Relaxed structures from a DFT study of Bi on C's site at the intrinsic stacking fault on (111) in C (Fd-3m)

They can include metastable forms and reference structures, such as a clean host or a free molecule. Learned potentials proposed many of the starting structures, and made any amorphous part.

A guest at one site (BiC263, net moment 1 μB), relaxed in r2SCAN:
264
Lattice="7.5515 -4.3599 0 0 8.7197 0 0 0 22.6649" pbc="T T T"
C 6.292 -2.179 1.495
C 0.003 0.001 1.491
C 2.517 0 1.498
C 5.032 0.001 1.491
C 7.55 0 1.495
C 1.259 2.179 1.498
C 3.776 2.179 1.498
C 6.294 2.181 1.495
C 2.517 4.357 1.491
C 5.036 4.36 1.495
C 1.259 6.538 1.495
C 3.776 6.538 1.495
C 5.035 -2.907 2.008
C 1.259 -0.727 2.006
C 3.776 -0.727 2.006
C 6.287 -0.723 2.002
C 0.001 1.453 2.006
C 2.517 1.453 2.012
C 5.034 1.453 2.006
C 1.259 3.633 2.006
C 3.776 3.633 2.006
C 6.3 3.637 2.002
C 0 5.813 2.008
C 2.517 5.806 2.002
C 5.035 -2.907 3.545
C 7.549 -2.903 3.542
C 3.775 -0.731 3.542
C 6.282 -0.72 3.531
C 5.038 1.456 3.542
C 1.254 3.634 3.542
C 3.781 3.634 3.542
C 6.304 3.639 3.531
C 0 5.813 3.545
C 2.517 5.8 3.531
C 1.26 7.989 3.542
C 2.517 1.453 3.555
C 7.53 -1.441 4.033
C 5.057 2.919 4.033
C 2.517 7.241 4.033
C 6.296 -3.629 4.055
C 5.029 -1.453 4.055
C 1.258 0.726 4.062
C 3.777 0.726 4.062
C 6.29 0.73 4.055
C 2.517 2.907 4.062
C 1.257 5.081 4.055
C 3.778 5.081 4.055
C 0.005 7.267 4.055
C 6.294 -3.624 5.598
C 5.026 -1.457 5.598
C 7.51 -1.429 5.55
C 1.248 0.72 5.604
C 3.787 0.72 5.604
C 6.292 0.736 5.598
C 2.517 2.919 5.604
C 5.076 2.93 5.55
C 1.251 5.08 5.598
C 3.784 5.08 5.598
C 2.517 7.218 5.55
C 0.009 7.262 5.598
C 6.273 -2.171 6.108
C 2.517 -0.087 6.065
C 5.037 -0.001 6.118
C 7.534 0.013 6.108
C 1.184 2.223 6.065
C 3.851 2.223 6.065
C 6.313 2.188 6.108
C 2.517 4.362 6.118
C 5.052 4.373 6.108
C 7.55 4.359 6.118
C 1.256 6.518 6.108
C 3.779 6.518 6.108
C 2.517 -0.405 7.536
C 0.908 2.382 7.536
C 4.127 2.382 7.537
C 6.23 -2.166 7.674
C 0.004 0.002 7.666
C 5.031 0.002 7.666
C 7.508 0.047 7.674
C 6.356 2.193 7.674
C 2.517 4.355 7.666
C 5.078 4.407 7.674
C 1.239 6.478 7.674
C 3.795 6.478 7.674
C 5.035 -2.907 8.189
C 7.458 -2.874 8.174
C 3.794 -0.825 8.174
C 6.27 -0.713 8.192
Bi 2.517 1.453 8.152
C 5.129 1.486 8.174
C 6.317 3.646 8.192
C 1.183 3.698 8.174
C 3.852 3.698 8.174
C 0 5.813 8.189
C 2.517 5.786 8.192
C 1.241 7.895 8.174
C 5.035 -2.907 9.744
C 6.281 -0.72 9.745
C 6.305 3.64 9.745
C 0 5.813 9.744
C 2.517 5.799 9.745
C 7.542 -2.894 9.753
C 3.77 -0.742 9.753
C 5.045 1.465 9.753
C 1.243 3.635 9.753
C 3.792 3.635 9.753
C 1.265 7.978 9.753
C 2.517 1.453 10.104
C 6.293 -3.629 10.268
C 5.031 -1.456 10.268
C 7.542 -1.448 10.272
C 6.293 0.73 10.268
C 5.045 2.912 10.272
C 1.255 5.084 10.268
C 3.78 5.084 10.268
C 0.004 7.264 10.268
C 2.517 7.254 10.272
C 1.238 0.714 10.354
C 3.797 0.714 10.354
C 2.517 2.93 10.353
C 2.517 -1.454 11.843
C 5.037 -1.457 11.839
C 6.297 0.726 11.839
C 0 2.906 11.843
C 5.035 2.906 11.843
C 7.549 2.903 11.839
C 1.257 5.09 11.839
C 3.778 5.09 11.839
C 6.289 5.086 11.839
C 1.229 0.709 11.892
C 3.806 0.709 11.892
C 2.517 2.941 11.892
C 5.035 -2.907 12.358
C 7.54 -2.908 12.379
C 3.783 -0.737 12.379
C 6.295 -0.728 12.36
C 2.517 1.453 12.397
C 5.047 1.452 12.379
C 1.254 3.644 12.379
C 3.781 3.644 12.379
C 6.292 3.632 12.36
C 0 5.813 12.358
C 2.517 5.814 12.36
C 1.252 7.983 12.379
C 5.035 -2.907 13.923
C 7.546 -2.904 13.933
C 3.777 -0.733 13.933
C 6.292 -0.726 13.924
C 2.517 1.453 13.942
C 5.041 1.456 13.933
C 1.254 3.637 13.933
C 3.781 3.637 13.933
C 6.295 3.634 13.924
C 0 5.813 13.923
C 2.517 5.811 13.924
C 1.258 7.986 13.933
C 5.035 -1.455 14.443
C 7.548 -1.452 14.446
C 1.256 0.725 14.448
C 3.779 0.725 14.448
C 6.295 0.727 14.443
C 2.517 2.909 14.448
C 5.038 2.908 14.446
C 1.258 5.088 14.443
C 3.777 5.088 14.443
C 6.291 5.086 14.443
C -0.001 7.264 14.443
C 2.517 7.262 14.446
C 5.036 -1.454 15.977
C 7.55 -1.453 15.978
C 1.257 0.725 15.979
C 3.778 0.725 15.979
C 6.295 0.726 15.977
C 2.517 2.908 15.979
C 5.036 2.907 15.978
C 7.551 2.905 15.977
C 1.259 5.088 15.977
C 3.776 5.088 15.977
C 6.292 5.086 15.977
C 2.517 7.264 15.978
C 3.776 -2.18 16.489
C 6.293 -2.181 16.489
C 2.517 -0.001 16.489
C 5.036 -0.001 16.489
C 1.258 2.18 16.489
C 3.777 2.18 16.489
C 6.293 2.179 16.489
C 0 4.36 16.489
C 2.517 4.361 16.489
C 5.034 4.36 16.489
C 7.551 4.359 16.489
C 1.258 6.539 16.489
C 3.776 -2.18 18.024
C 6.293 -2.18 18.024
C 0 -0.001 18.024
C 2.517 -0.001 18.023
C 5.035 -0.001 18.024
C 1.259 2.18 18.023
C 3.776 2.18 18.023
C 6.293 2.179 18.024
C 0.001 4.36 18.024
C 2.517 4.36 18.024
C 5.034 4.36 18.024
C 1.259 6.54 18.024
C 5.035 -2.907 18.535
C 1.259 -0.727 18.534
C 3.776 -0.727 18.534
C 6.294 -0.727 18.535
C 0 1.453 18.534
C 2.517 1.453 18.534
C 5.035 1.453 18.534
C 1.259 3.633 18.534
C 3.776 3.633 18.534
C 6.293 3.633 18.535
C 0 5.813 18.535
C 2.517 5.813 18.535
C 5.035 -2.907 20.069
C 1.259 -0.727 20.069
C 3.776 -0.727 20.069
C 6.293 -0.727 20.069
C 0 1.453 20.069
C 2.517 1.453 20.068
C 5.035 1.453 20.069
C 1.259 3.633 20.069
C 3.776 3.633 20.069
C 6.293 3.633 20.069
C 0 5.813 20.069
C 2.517 5.813 20.069
C 6.293 -3.633 20.58
C 2.517 -1.453 20.58
C 5.035 -1.454 20.58
C 1.259 0.727 20.58
C 3.776 0.727 20.58
C 6.293 0.726 20.58
C 0 2.906 20.58
C 2.517 2.906 20.579
C 5.034 2.906 20.58
C 1.259 5.086 20.58
C 3.776 5.086 20.58
C 0 7.266 20.58
C 6.293 -3.633 22.114
C 2.517 -1.454 22.115
C 5.034 -1.453 22.114
C 1.26 0.727 22.114
C 3.775 0.727 22.114
C 6.293 0.727 22.114
C 0 2.906 22.115
C 2.517 2.906 22.114
C 5.035 2.906 22.115
C 1.259 5.086 22.114
C 3.776 5.086 22.114
C 0.001 7.266 22.114
C 3.776 -2.181 22.626
C 6.293 -2.18 22.626
C 0.002 0.001 22.624
C 2.517 0 22.626
C 5.033 0.001 22.624
C 1.259 2.179 22.626
C 3.776 2.179 22.626
C 6.294 2.18 22.626
C 0 4.36 22.626
C 2.517 4.358 22.624
C 5.035 4.36 22.626
C 1.259 6.539 22.626

A guest at one site (BiC263, net moment 1 μB), relaxed in r2SCAN:
264
Lattice="7.5515 -4.3599 0 0 8.7197 0 0 0 22.6649" pbc="T T T"
C 2.517 -0.371 1.357
C 0.938 2.365 1.357
C 4.097 2.365 1.357
C 6.236 -2.169 1.503
C 0.002 0 1.494
C 5.033 0 1.494
C 7.513 0.043 1.503
C 6.35 2.191 1.503
C 2.517 4.358 1.494
C 5.073 4.403 1.503
C 1.24 6.484 1.503
C 3.795 6.484 1.503
C 5.035 -2.907 2.02
C 7.467 -2.878 2.002
C 3.793 -0.816 2.002
C 6.274 -0.716 2.023
C 5.12 1.482 2.002
C 6.312 3.644 2.023
C 1.191 3.692 2.002
C 3.844 3.692 2.002
C 0 5.813 2.02
C 2.517 5.791 2.023
C 1.242 7.904 2.002
Bi 2.518 1.453 2.074
C 5.035 -2.907 3.58
C 7.546 -2.897 3.589
C 3.77 -0.737 3.589
C 6.283 -0.721 3.578
C 5.04 1.463 3.589
C 1.247 3.633 3.589
C 3.788 3.633 3.589
C 6.303 3.639 3.578
C 0 5.813 3.58
C 2.517 5.801 3.578
C 1.265 7.982 3.589
C 6.294 -3.632 4.1
C 5.032 -1.454 4.1
C 7.544 -1.449 4.102
C 6.292 0.728 4.1
C 2.517 1.453 4.053
C 5.043 2.911 4.102
C 1.258 5.084 4.1
C 3.777 5.084 4.1
C 0.002 7.266 4.1
C 2.517 7.257 4.102
C 1.233 0.712 4.21
C 3.801 0.711 4.21
C 2.517 2.936 4.21
C 5.037 -1.455 5.653
C 7.548 -1.452 5.653
C 1.223 0.706 5.715
C 3.812 0.706 5.715
C 6.296 0.725 5.653
C 2.517 2.947 5.715
C 5.038 2.908 5.653
C 7.549 2.905 5.653
C 1.259 5.089 5.653
C 3.776 5.089 5.653
C 6.29 5.084 5.653
C 2.517 7.262 5.653
C 3.778 -2.18 6.163
C 6.292 -2.182 6.163
C 2.517 -0.012 6.192
C 5.054 -0.012 6.198
C 1.248 2.186 6.192
C 3.786 2.186 6.192
C 6.294 2.178 6.163
C 7.532 4.348 6.198
C 0.001 4.361 6.163
C 2.517 4.382 6.198
C 5.034 4.361 6.163
C 1.257 6.539 6.163
C 3.777 -2.18 7.706
C 6.293 -2.182 7.706
C 2.517 -0.008 7.718
C 5.047 -0.008 7.722
C 1.253 2.183 7.718
C 3.782 2.183 7.718
C 6.293 2.178 7.706
C 0.001 4.36 7.706
C 2.517 4.374 7.722
C 5.034 4.36 7.706
C 7.539 4.352 7.722
C 1.258 6.54 7.706
C 5.035 -2.907 8.217
C 7.547 -2.909 8.225
C 3.78 -0.73 8.225
C 6.298 -0.73 8.226
C 2.517 1.453 8.222
C 5.039 1.451 8.225
C 1.258 3.638 8.225
C 3.777 3.638 8.225
C 6.288 3.63 8.226
C 0 5.813 8.217
C 2.517 5.819 8.226
C 1.255 7.99 8.225
C 5.035 -2.907 9.753
C 7.55 -2.908 9.756
C 3.778 -0.729 9.756
C 6.297 -0.729 9.757
C 2.517 1.453 9.754
C 5.037 1.452 9.756
C 1.258 3.635 9.756
C 3.777 3.635 9.756
C 6.289 3.631 9.757
C 0 5.813 9.753
C 2.517 5.817 9.757
C 1.257 7.991 9.756
C 2.517 -1.453 10.272
C 5.036 -1.455 10.27
C 1.258 0.726 10.269
C 3.777 0.726 10.269
C 6.295 0.725 10.27
C 0.001 2.906 10.272
C 2.517 2.907 10.269
C 5.034 2.906 10.272
C 7.55 2.905 10.27
C 1.259 5.088 10.27
C 3.776 5.088 10.27
C 6.292 5.085 10.27
C 2.517 -1.453 11.827
C 5.035 -1.454 11.826
C 1.259 0.726 11.825
C 3.776 0.726 11.825
C 6.294 0.726 11.826
C 0.001 2.906 11.827
C 2.517 2.906 11.825
C 5.034 2.906 11.827
C 1.259 5.087 11.826
C 3.776 5.087 11.826
C 6.292 5.086 11.826
C 0 7.266 11.826
C 5.035 -2.907 12.345
C 1.259 -0.727 12.345
C 3.776 -0.727 12.345
C 6.294 -0.727 12.345
C 0 1.453 12.345
C 2.517 1.453 12.344
C 5.035 1.453 12.345
C 1.259 3.633 12.345
C 3.776 3.633 12.345
C 6.293 3.633 12.345
C 0 5.813 12.345
C 2.517 5.813 12.345
C 5.035 -2.907 13.9
C 1.259 -0.727 13.9
C 3.776 -0.727 13.9
C 6.293 -0.727 13.9
C 0 1.453 13.9
C 2.517 1.453 13.899
C 5.034 1.453 13.9
C 1.259 3.633 13.9
C 3.776 3.633 13.9
C 6.293 3.633 13.9
C 0 5.813 13.9
C 2.517 5.813 13.9
C 6.293 -3.634 14.415
C 2.517 -1.454 14.415
C 5.035 -1.454 14.415
C 1.259 0.726 14.415
C 3.776 0.726 14.415
C 6.293 0.726 14.415
C 0 2.906 14.415
C 2.517 2.906 14.415
C 5.034 2.906 14.415
C 1.259 5.086 14.415
C 3.776 5.086 14.415
C 0 7.266 14.415
C 6.293 -3.633 15.946
C 2.517 -1.454 15.948
C 5.034 -1.454 15.946
C 1.259 0.727 15.946
C 3.775 0.727 15.946
C 6.293 0.726 15.946
C 0 2.906 15.948
C 2.517 2.905 15.946
C 5.035 2.906 15.948
C 1.259 5.086 15.946
C 3.776 5.086 15.946
C 0.001 7.266 15.946
C 3.776 -2.181 16.458
C 6.293 -2.18 16.458
C 0.002 0 16.456
C 2.517 0 16.458
C 5.033 0 16.456
C 1.259 2.179 16.458
C 3.776 2.179 16.458
C 6.294 2.18 16.458
C 0 4.36 16.458
C 2.517 4.358 16.456
C 5.035 4.36 16.458
C 1.259 6.539 16.458
C 6.292 -2.179 17.991
C 0.003 0.001 17.987
C 2.517 0 17.993
C 5.032 0.001 17.987
C 7.55 0 17.991
C 1.259 2.179 17.993
C 3.776 2.179 17.993
C 6.294 2.18 17.991
C 2.517 4.357 17.987
C 5.036 4.36 17.991
C 1.259 6.538 17.991
C 3.776 6.538 17.991
C 5.035 -2.907 18.503
C 1.259 -0.727 18.501
C 3.776 -0.727 18.501
C 6.287 -0.724 18.497
C 0 1.453 18.501
C 2.517 1.453 18.507
C 5.035 1.453 18.501
C 1.259 3.633 18.501
C 3.776 3.633 18.501
C 6.299 3.636 18.497
C 0 5.813 18.503
C 2.517 5.806 18.497
C 5.035 -2.907 20.039
C 7.548 -2.904 20.035
C 3.775 -0.732 20.035
C 6.283 -0.721 20.026
C 2.517 1.453 20.047
C 5.038 1.456 20.035
C 1.254 3.634 20.035
C 3.781 3.634 20.035
C 6.304 3.639 20.026
C 0 5.813 20.039
C 2.517 5.801 20.026
C 1.26 7.988 20.035
C 6.296 -3.63 20.549
C 5.03 -1.453 20.549
C 7.531 -1.442 20.527
C 6.29 0.73 20.549
C 5.056 2.918 20.527
C 1.257 5.082 20.549
C 3.778 5.082 20.549
C 2.517 7.242 20.527
C 0.005 7.267 20.549
C 1.257 0.725 20.554
C 3.778 0.725 20.554
C 2.517 2.908 20.554
C 7.516 -1.433 22.044
C 5.07 2.927 22.044
C 2.517 7.225 22.044
C 6.294 -3.626 22.091
C 5.027 -1.457 22.091
C 1.248 0.72 22.092
C 3.787 0.72 22.092
C 6.292 0.734 22.091
C 2.517 2.919 22.092
C 1.252 5.081 22.091
C 3.783 5.081 22.091
C 0.008 7.263 22.091
C 6.275 -2.174 22.602
C 2.517 -0.077 22.557
C 5.037 -0.002 22.61
C 7.537 0.012 22.602
C 1.193 2.218 22.557
C 3.842 2.218 22.557
C 6.311 2.186 22.602
C 2.517 4.363 22.61
C 5.05 4.372 22.602
C 7.549 4.358 22.61
C 1.256 6.52 22.602
C 3.779 6.52 22.602

A guest at one site (BiC263, net moment 1 μB), relaxed in r2SCAN:
264
Lattice="7.5515 -4.3599 0 0 8.7197 0 0 0 22.6649" pbc="T T T"
Bi 0.001 0 0.02
C 3.766 -2.174 1.523
C 6.282 -2.18 1.534
C 2.523 0.011 1.534
C 5.035 0 1.525
C 1.271 2.18 1.534
C 3.786 2.186 1.523
C 6.3 2.17 1.534
C 0.001 4.348 1.523
C 2.518 4.36 1.525
C 5.029 4.37 1.534
C 1.253 6.53 1.534
C 5.027 -2.902 2.047
C 3.775 -0.725 2.045
C 6.292 -0.728 2.045
C 0.001 0 1.998
C 2.526 1.458 2.047
C 5.037 1.453 2.045
C 1.26 3.631 2.045
C 3.777 3.635 2.045
C 0.001 5.804 2.047
C 2.516 5.813 2.045
C 1.285 -0.741 2.155
C 0.001 1.483 2.155
C 6.268 3.619 2.155
C 5.031 -2.904 3.598
C 3.779 -0.728 3.598
C 6.293 -0.723 3.598
C 2.521 1.455 3.598
C 5.032 1.452 3.598
C 1.259 3.636 3.598
C 3.774 3.632 3.598
C 0.001 5.809 3.598
C 2.52 5.812 3.598
C 1.295 -0.747 3.66
C 0.001 1.495 3.66
C 6.258 3.613 3.66
C 6.283 -3.627 4.137
C 2.537 -1.465 4.143
C 5.036 -1.452 4.108
C 1.27 0.733 4.137
C 3.777 0.725 4.108
C 6.292 0.727 4.108
C 0.001 2.929 4.143
C 2.517 2.908 4.108
C 5.015 2.895 4.143
C 1.261 5.087 4.108
C 3.775 5.085 4.108
C 0.001 7.254 4.137
C 6.287 -3.63 5.663
C 2.53 -1.46 5.667
C 5.036 -1.452 5.651
C 1.265 0.73 5.663
C 3.776 0.726 5.651
C 6.292 0.727 5.651
C 0.001 2.921 5.667
C 2.517 2.907 5.651
C 5.022 2.899 5.667
C 1.26 5.087 5.651
C 3.776 5.085 5.651
C 0.001 7.259 5.663
C 3.782 -2.183 6.171
C 6.293 -2.175 6.17
C 0.001 0 6.167
C 2.522 -0.002 6.17
C 5.035 0 6.162
C 1.26 2.185 6.17
C 3.771 2.177 6.171
C 6.29 2.177 6.17
C 0.001 4.366 6.171
C 2.518 4.36 6.162
C 5.03 4.358 6.17
C 1.263 6.537 6.17
C 3.78 -2.182 7.703
C 6.293 -2.178 7.702
C 0.001 0 7.7
C 2.52 -0.001 7.702
C 5.035 0 7.699
C 1.26 2.182 7.702
C 3.773 2.178 7.703
C 6.292 2.178 7.702
C 0.001 4.364 7.703
C 2.518 4.36 7.699
C 5.033 4.359 7.702
C 1.261 6.538 7.702
C 5.036 -2.907 8.214
C 1.26 -0.727 8.211
C 3.778 -0.727 8.212
C 6.293 -0.725 8.212
C 0.001 1.454 8.211
C 2.517 1.453 8.214
C 5.033 1.452 8.212
C 1.259 3.635 8.212
C 3.775 3.632 8.212
C 6.293 3.633 8.211
C 0.001 5.814 8.214
C 2.519 5.812 8.212
C 5.035 -2.907 9.745
C 1.259 -0.727 9.743
C 3.777 -0.727 9.744
C 6.293 -0.726 9.744
C 0.001 1.454 9.743
C 2.517 1.453 9.745
C 5.034 1.453 9.744
C 1.259 3.634 9.744
C 3.776 3.633 9.744
C 6.293 3.633 9.743
C 0.001 5.814 9.745
C 2.518 5.813 9.744
C 6.294 -3.633 10.259
C 2.518 -1.453 10.259
C 5.035 -1.453 10.259
C 1.259 0.727 10.259
C 3.776 0.726 10.259
C 6.293 0.727 10.259
C 0.001 2.907 10.259
C 2.517 2.907 10.259
C 5.034 2.906 10.259
C 1.259 5.087 10.259
C 3.776 5.086 10.259
C 0.001 7.267 10.259
C 6.294 -3.633 11.814
C 2.518 -1.453 11.814
C 5.035 -1.453 11.815
C 1.259 0.727 11.814
C 3.776 0.727 11.815
C 6.293 0.727 11.815
C 0.001 2.907 11.814
C 2.518 2.907 11.815
C 5.035 2.907 11.814
C 1.259 5.087 11.815
C 3.776 5.086 11.815
C 0.001 7.267 11.814
C 5.035 -2.907 12.334
C 1.259 -0.726 12.333
C 3.776 -0.727 12.333
C 6.293 -0.727 12.333
C 0.001 1.453 12.333
C 2.518 1.453 12.334
C 5.035 1.453 12.333
C 1.259 3.633 12.333
C 3.776 3.633 12.333
C 6.294 3.633 12.333
C 0.001 5.813 12.334
C 2.518 5.813 12.333
C 5.035 -2.907 13.89
C 1.259 -0.726 13.888
C 3.776 -0.726 13.888
C 6.293 -0.727 13.888
C 0.001 1.453 13.888
C 2.518 1.453 13.89
C 5.035 1.453 13.888
C 1.259 3.633 13.888
C 3.777 3.634 13.888
C 6.294 3.634 13.888
C 0.001 5.813 13.89
C 2.517 5.813 13.888
C 6.294 -3.633 14.405
C 2.516 -1.452 14.402
C 5.035 -1.453 14.404
C 1.259 0.726 14.405
C 3.777 0.727 14.404
C 6.293 0.726 14.404
C 0.001 2.905 14.402
C 2.518 2.907 14.404
C 5.036 2.907 14.402
C 1.259 5.086 14.404
C 3.776 5.087 14.404
C 0.001 7.267 14.405
C 6.294 -3.633 15.938
C 2.515 -1.452 15.932
C 5.033 -1.453 15.936
C 1.259 0.727 15.938
C 3.778 0.728 15.936
C 6.294 0.725 15.936
C 0.001 2.904 15.932
C 2.519 2.907 15.936
C 5.037 2.908 15.932
C 1.259 5.085 15.936
C 3.775 5.087 15.936
C 0.001 7.267 15.938
C 3.77 -2.176 16.442
C 6.293 -2.18 16.446
C 2.518 0 16.446
C 5.035 0 16.448
C 1.259 2.18 16.446
C 3.782 2.184 16.442
C 6.294 2.18 16.446
C 0.001 4.353 16.442
C 2.518 4.36 16.448
C 5.035 4.36 16.446
C 1.259 6.54 16.446
C 0.001 0 16.452
C 3.766 -2.174 17.971
C 6.289 -2.179 17.98
C 0.001 0 17.992
C 2.521 0.003 17.98
C 5.035 0 17.984
C 1.264 2.181 17.98
C 3.787 2.186 17.971
C 6.295 2.175 17.98
C 0.001 4.348 17.971
C 2.518 4.36 17.984
C 5.031 4.363 17.98
C 1.258 6.535 17.98
C 5.014 -2.894 18.472
C 1.261 -0.728 18.499
C 3.773 -0.723 18.494
C 6.292 -0.731 18.494
C 0.001 1.456 18.499
C 2.539 1.465 18.472
C 5.04 1.454 18.494
C 1.261 3.629 18.494
C 3.779 3.637 18.494
C 6.291 3.632 18.499
C 0.001 5.789 18.472
C 2.513 5.814 18.494
C 4.999 -2.886 19.989
C 1.27 -0.733 20.037
C 3.775 -0.719 20.036
C 6.287 -0.731 20.036
C 0.001 1.466 20.037
C 2.553 1.474 19.989
C 5.042 1.45 20.036
C 1.266 3.629 20.036
C 3.777 3.641 20.036
C 6.282 3.627 20.037
C 0.001 5.772 19.989
C 2.51 5.81 20.036
C 6.227 -3.595 20.501
C 5.02 -1.441 20.547
C 3.794 0.734 20.547
C 6.29 0.708 20.547
C 1.325 0.765 20.501
C 2.533 2.919 20.547
C 1.262 5.068 20.547
C 3.758 5.093 20.547
C 0.001 7.19 20.501
C 2.52 -1.455 20.555
C 0.001 2.91 20.555
C 5.032 2.905 20.555
C 5.973 -3.448 21.966
C 1.579 0.912 21.966
C 0.001 6.897 21.966
C 2.516 -1.452 22.104
C 4.996 -1.409 22.113
C 3.834 0.738 22.113
C 6.275 0.671 22.113
C 0.001 2.905 22.104
C 5.036 2.907 22.104
C 2.556 2.951 22.113
C 1.278 5.031 22.113
C 3.719 5.098 22.113
C 3.757 -2.169 22.633
C 6.225 -2.121 22.612
C 2.603 0.029 22.612
C 5.035 0 22.629
C 6.276 2.092 22.612
C 1.327 2.239 22.612
C 3.795 2.191 22.633
C 0.001 4.338 22.633
C 2.518 4.36 22.629
C 4.95 4.389 22.612
C 1.276 6.451 22.612
